DFT results

PBE run on TiSn2S3Se3, sheet (remark: doubtful: the cell and its end members may not have kept one structure) finished: alloy formation energy referenced to the corresponding TiSSe and SnSSe sheets = 55.20 meV per atom
PBEsol run on Ti2SnS3Se3, sheet (remark: doubtful: the cell and its end members may not have kept one structure) finished: alloy formation energy referenced to the corresponding TiSSe and SnSSe sheets = 66.95 meV per atom